Computed values

Compound  System  Functional  Remark  Result
otherwise H-covered Si(001)-2×1  band of the Si-H stretch of SiH bonded to Ge and two Si (one mode per cell) at the reacting site after the step Ge2H6(g) → Ge2H5* + H* (at the two atoms of one dimer (bare Si and bare Ge)), 2.4 nm² cell  r²SCAN+rVV10  not checked against measurements; the product may have lower forms  infrared intensity I⊥ (per cell, field perpendicular to the surface plane) 19 km/mol
Ru(0001) covered by a quarter monolayer of hcp-hollow O in a (2×2) structure  band of the scissor of CH2 bonded to C and Ru (one mode per cell) at the reacting site after the step Pt(MeCp)Me3 → C9H15Pt* + H* (Pt(MeCp)Me3 dissociates at a C-H bond of the ring's methyl), cell covering 1.0 square nanometres  r²SCAN+rVV10  not checked against measurements; the product may have lower forms  infrared intensity I⊥ (per cell, field perpendicular to the surface plane) 3.7 km/mol
OH-terminated α-cristobalite SiO2(101) with 4.9 single Si-OH groups per nm²  band of the bend of OH bonded to Si (mixed with the Si-O stretch of OH bonded to Si; motion of the slab's own bonds; the higher in wavenumber of 2 such; 2 modes per cell) at the reacting site before the step O-SiMe3* + AlMe3 → O-AlMe2* + SiMe4 (earlier: SiMe3(NMe2) binds at O-H and loses NMe2 as HNMe2), cell covering 1.6 square nanometres  rev-vdW-DF2  not checked against measurements  infrared intensity I⊥ (per cell, field perpendicular to the surface plane) 14 km/mol
β-Si3N4(0001) with 6.0 NH2/nm² and 6.0 NH/nm²  band of the Si-N stretch of NH2 bonded to Hf and Si (4 modes per cell) at the reacting site before the step N-HfCl(NH2)2* + NH3 → N-Hf(NH2)3* + HCl (earlier: HfCl4 binds at N-H and loses Cl as HCl, then NH3 replaces the grafted group's Cl with NH2, releasing HCl (twice)), cell covering 1.5 square nanometres  r²SCAN+rVV10  not checked against measurements; less sure, as it couples to atoms that were held  infrared intensity I⊥ (per cell, field perpendicular to the surface plane) 29 km/mol
a-InGaZnO4 with 6.9 surface OH sites per nm²  band of the bend of OH bonded to two Zn (the highest in wavenumber of 3 such; one mode per cell) at the reacting site before the step O-MoO2Cl* + H2O → O-MoO2(OH)* + HCl (earlier: MoO2Cl2 binds at O-H and loses Cl as HCl), cell covering 1.2 square nanometres  r²SCAN+rVV10  not checked against measurements; one small patch, and a learned potential made the glass  infrared intensity I⊥ (per cell, field perpendicular to the surface plane) 0.8 km/mol
bare (111)-oriented Rh  band of the bend of CH bonded to two C and Co (the 2nd highest in wavenumber of 6 such; one mode per cell) at the reacting site after the step CoCp(CO)2 → Co(C5H5)(CO)* + CO*, cell covering 1.0 square nanometres  PBEsol  not checked against measurements; the product may have lower forms  infrared intensity I⊥ (per cell, field perpendicular to the surface plane) 0.0 km/mol
bare (111)-oriented Au  band of the antisymmetric C-H stretch of CH3 bonded to Si (6 modes per cell) at the reacting site after the step SiMe3(NMe2) → SiMe3* + NMe2*, cell covering 1.2 square nanometres  r²SCAN+rVV10  not checked against measurements; the real surface's full reconstruction is left out; the product may have lower forms  infrared intensity I⊥ (per cell, field perpendicular to the surface plane) 16 km/mol
(10-10) face of AlN whose topmost Al atoms each carry one OH and whose topmost N atoms each carry one H  band of the Al-O stretch of OH bonded to Al (mixed with the bend of OH bonded to Al; motion of the slab's own bonds; 4 modes per cell) at the reacting site before the step O-H* + HfCl4 → O-HfCl3* + HCl, cell covering 0.9 square nanometres  PBEsol  not checked against measurements  infrared intensity I⊥ (per cell, field perpendicular to the surface plane) 190 km/mol
bare W(110)  band of the symmetric W-O stretch of O bonded to C and two W (one mode per cell) at the reacting site after the step Ru(dmbd)(CO)3 → Ru(dmbd)(CO)2* + CO* (dmbd = 2,3-dimethylbutadiene), 1.1 nm² cell  PBEsol  not checked against measurements; the product may have lower forms  infrared intensity I⊥ (per cell, field perpendicular to the surface plane) 1.6 km/mol
hydroxylated (0001) surface of α-Al2O3 at a bridging OH coverage of 15.3 nm⁻²  band of the rock of CH3 bonded to Si (the 2nd highest in wavenumber of 3 such; 2 modes per cell) at the reacting site before the step O-SiMe3* + TiCl4 → O-TiCl3* + SiMe3Cl (earlier: SiMe3(NMe2) binds at O-H and loses NMe2 as HNMe2), cell covering 1.4 square nanometres  rev-vdW-DF2  not checked against measurements  infrared intensity I⊥ (per cell, field perpendicular to the surface plane) 3.1 km/mol
HfO2(-111) (monoclinic, hydroxylated, terminal OH 2.3/nm², bridging OH 2.3/nm²)  band of the C-H stretch of CH bonded to two C and Hf (10 modes per cell) at the reacting site after the step O-H* + HfCp2Cl2 → O-Hf(C5H5)2Cl* + HCl, cell covering 1.3 square nanometres  PBEsol  not checked against measurements; the product may have lower forms  infrared intensity I⊥ (per cell, field perpendicular to the surface plane) 21 km/mol
bare (111)-oriented Ir  band of the umbrella of CH3 bonded to Si (3 modes per cell) at the reacting site before the step SiMe3* → SiMe2* + Me* (earlier: SiMe3(NMe2) dissociates at its bond to NMe2), cell covering 1.0 square nanometres  PBEsol  not checked against measurements  infrared intensity I⊥ (per cell, field perpendicular to the surface plane) 3.6 km/mol
bare (110)-oriented Mo  band of the skeletal bend at CH bonded to two C and two Mo (one mode per cell) at the reacting site after the step Pt(MeCp)Me3 → Pt(MeCp)Me2* + Me*, cell covering 1.1 square nanometres  r²SCAN+rVV10  not checked against measurements; other bonds also changed, which the equation doesn't show; the product may have lower forms  infrared intensity I⊥ (per cell, field perpendicular to the surface plane) 0.0 km/mol
Si0.5Ge0.5(100) with each dimer bearing OH at its Si end and H at its Ge end, on alternating sides from dimer to dimer along the row  band of the Si-O stretch of O bonded to Hf and Si (mixed with the Hf-O stretch of O bonded to Hf and Si; one mode per cell) at the reacting site after the step O-H* + HfCl4 → O-HfCl3* + HCl, cell covering 1.2 square nanometres  PBEsol  not checked against measurements; one random arrangement of the alloy; the product may have lower forms; rough, from few k-points  IIR per cell (in-plane, x + y) 360 km/mol
ZrO2(-111) (monoclinic, hydroxylated, 4.5 bridging OH/nm²)  band of the bend of OH bonded to two Zr (the lower in wavenumber of 2 such; one mode per cell) at the reacting site before the step O-H* + O-HfCl3* → (O)2HfCl2* + HCl (earlier: HfCl4 binds at O-H and loses Cl as HCl), cell covering 1.3 square nanometres  PBEsol  not checked against measurements  infrared intensity I⊥ (per cell, field perpendicular to the surface plane) 0.1 km/mol
H-terminated Ge(110) (apart from the reaction site)  band of the bend of GeH bonded to three Ge (4 modes per cell) at the reacting site before the step SiH3* → SiH* + H2(g) (at two bonded surface atoms (Ge-SiH3 and Ge-H)), cell covering 1.4 square nanometres  r²SCAN+rVV10  not checked against measurements  infrared intensity I⊥ (per cell, field perpendicular to the surface plane) 1.4 km/mol
bare (0001)-oriented Co  band of the Co-S stretch of S bonded to C and three Co (mixed with the skeletal bend at S bonded to C and three Co; skeletal bend at Co bonded to 9 Co and S; the higher in wavenumber of 2 such; one mode per cell) at the reacting site after the step EtSH → SEt* + H* (EtSH dissociates at a bond to H), cell covering 0.8 square nanometres  PBEsol  not checked against measurements; the product may have lower forms  infrared intensity I⊥ (per cell, field perpendicular to the surface plane) 0.0 km/mol
zincblende ZnS(110) surface with one H2S adsorbed per surface Zn atom and 1/3 of the molecules dissociated to SH + H  band of the S-H stretch of weakly hydrogen-bonded SH2 bonded to Zn (the lower in wavenumber of 2 such; one mode per cell) at the reacting site before the step S-H* + HfCl4 → S-HfCl3* + HCl, cell covering 1.2 square nanometres  PBEsol  not checked against measurements; rough, from few k-points  IIR per cell (in-plane, x + y) 2300 km/mol